Calculated properties

bare m-HfO2(001) surface, surface Hf atom (bonded to 6 O; 0.8 Å below the adsorbate-free surface's top heavy atom) beside intact adsorbed Si2H6, adsorbate coverage of 0.95 per nm² by r2SCAN ΔSCF on r2SCAN+rVV10 geometries (remark: its lab check passed, but had no case like this; the surface is metastable, as it has a lower form; its calibration, in a metal, may not carry over; at best metastable, as a reacted form is lower; a bond of the surface opens; less sure for a transition metal in a compound) -> core-level Hf 4f7/2 binding energy (from the vacuum level of the adsorbate-free surface, calibrated to one measured line) 22.20 eV